Simulation summary

Within PBEsol, TiZr2N (Immm) is found to have a bulk modulus K of 149 GPa.
Within PBEsol, CaYCu2Ge2 (P-3m1) is found to have a bulk modulus K of 75 GPa.
Within MACE-MPA-0 (machine-learned potential), TiNiCo4 (F-43m) is found to have a bulk modulus K of 209 GPa.
Pb3Zn3Te4Se2 (P1) was studied in rVV10, where its bulk modulus K equals 24 GPa.
Within PBEsol, NbRhPb (F-43m) is found to have a bulk modulus K of 161 GPa.
Within PBEsol, AgMgBO3 (P-1) is found to have a bulk modulus K of 118 GPa.
Ba2BiNbO6 (C2/m) was studied in PBEsol, where its bulk modulus K equals 132 GPa.
La2PtCuC (P4/mmm) was studied in SevenNet-0 (machine-learned potential), where its bulk modulus K equals 68 GPa.